Computed values

PET-MAD (a learned potential) run on oxygen on Ru(0001) at -4.5% strain finished: oxygen adsorption energy (θ = 1/4 ML) = -3.30 eV, differential adsorption energy of oxygen on going from 1/4 to 1/2 monolayer = -3.16 eV, differential O adsorption energy from 1/2 to 1 ML = -1.98 eV, frequency of the oxygen vibration normal to the surface at 1/4 ML coverage = 547 cm^-1